{"compound": "Nd2BC", "space_group": "C2/m", "method": "rev-vdW-DF2", "remark": "4f moments left out", "magnetic moment per atom [μ_B/atom]": 0.00}